We ran GGA-PBE on the (100) Mg4PdZn surface (C2/m, #12) (10.1 Å film) and found that its surface formation energy is 0.70 J m⁻².
When the (11-20) surface of NaNbO3 (R3c) (8.2 Å film) is calculated with GGA-PBEsol, the surface formation energy is 1.03 J m⁻².